H-terminated Si(100)-(2×1), one H per dimer atom, etch step H2O2(g) → H2O (near the surface, with no covalent bond to it) + O (on its neighbour Si and the site's own Si), with the surface's Si-Si (the named bond) parted (the first reaction of H2O2 near the Si-Si back bond of (*Si)2SiF2; once the site has reacted with 1 HF), 1.18 nm² surface cell / r2SCAN+rVV10 / O-O distance at the transition state (a bond that the reaction breaks): 1.67 Å / lower bound on the transition state's imaginary frequency: 302 cm-1